Simulation summary

| crystal | space group | theory | shear modulus G [GPa] | Young's modulus (Y) [GPa] |
|---|---|---|---|---|
| orthorhombic La$_2$O$_4$Sr | Pnma | DFT (r2SCAN) | 43 | 112 |